DFT results

Task: estimate the r²SCAN result for the 4H polytype of SiC (P6₃mc) with nitrogen substituted for 6.25% of its silicon atoms (3.0×10²¹ dopants per cm³) (neutral impurity under periodic boundary conditions, cubic-like (k) site surrounded by 4 C, site-symmetry group m (C<sub>s</sub>), cell held at the undoped r2SCAN lattice, without spin-orbit coupling) (remark: not checked against measurements; another form is close in energy, and other methods may prefer it).
Answer: CBM shift upon doping, with host-core alignment 0.156 eV, band-unfolding weight of the CBM state 89 %, atom-projected weight of N at the conduction band edge E<sub>C</sub> 1.9 % and CBM spin splitting (minority − majority) 0.029 eV